First-principles data

Q: What does HSE06 give for the Ga–H complex (Ga_Si–H_i) in α-quartz SiO2 (minimum-energy configuration at every charge state) (remark: the supercell may bias an open shell's anisotropy; not checked against measurements)?
A: The strain derivative of the defect formation energy, dE_f/dε, for biaxial tension in the (001) plane, q = +1, EF at the VBM is -41 meV/%, the rate of change of the formation energy with uniaxial-stress tensile strain along [100], q = +1, Fermi energy at the valence band edge, lowest value over orientations is -35 meV/% and the maximum strain derivative of the defect formation energy over orientations, uniaxial tension along [100], charge state +1, Fermi level at the VBM is 1 meV/%.

Q: What does DD-r2SCAN give for the La–Y complex (LaHf–YHf) in hafnon (HfSiO4) (minimum-energy configuration at every charge state) (remark: the supercell may bias an open shell's anisotropy; not checked against measurements)?
A: The biaxial strain coefficient of the formation energy, (001) plane, tensile strain positive, charge state q = 0 is -495 meV/%, the lowest slope of formation energy vs. tensile strain among defect orientations, uniaxial stress along [100], charge 0 is -236 meV/% and the strain derivative of the defect formation energy for uniaxial stress along [100] (tensile strain positive), charge state 0, maximum over defect orientations is -233 meV/%.

Q: What does DD-r2SCAN give for the C–Y complex (CO–YAl) in alpha-Al2O3 (minimum-energy configuration at every charge state) (remark: the supercell may bias an open shell's anisotropy; not checked against measurements)?
A: The strain derivative of the defect formation energy, dE_f/dε, for biaxial tension in the (001) plane, q = -1, EF at the VBM is -721 meV/%, the rate of change of the formation energy with uniaxial-stress tensile strain along [100], q = -1, Fermi energy at the valence band edge, lowest value over orientations is -269 meV/% and the maximum strain derivative of the defect formation energy over orientations, uniaxial tension along [100], charge state -1, Fermi level at the VBM is -244 meV/%.

Task: estimate the r2SCAN result for Ta on Hf's site next to interstitial O in HfZrO4 (Pc) (an ordered alloy, in its lowest form at each charge) (remark: the supercell may bias an open shell's anisotropy; not checked against measurements).
Answer: strain derivative of the defect formation energy, dE_f/dε, for biaxial tension in the (001) plane, q = -2, EF at the VBM 26 meV/% and dE_f/dε (uniaxial stress ∥ [100], tensile ε > 0, q = -2, EF = E_VBM) 25 meV/%

Task: estimate the HSE06 result for the Sn–N complex (Sn_Hf–N_i) in monoclinic HfO2 (minimum-energy configuration at every charge state) (remark: the supercell may bias an open shell's anisotropy; not checked against measurements).
Answer: biaxial strain coefficient of the formation energy, (001) plane, tensile strain positive, charge state q = 0 -148 meV/% and slope of defect formation energy vs. axial tensile strain, uniaxial stress in the [100] direction, q = 0 37 meV/%

Task: estimate the HSE06 result for the C–Ge complex (CO–GeGa) in monoclinic Ga2O3 (minimum-energy configuration at every charge state) (remark: the supercell may bias an open shell's anisotropy; not checked against measurements).
Answer: biaxial strain coefficient of the formation energy, (001) plane, tensile strain positive, charge state q = 0 -116 meV/% and slope of defect formation energy vs. axial tensile strain, uniaxial stress in the [100] direction, q = 0 -20 meV/%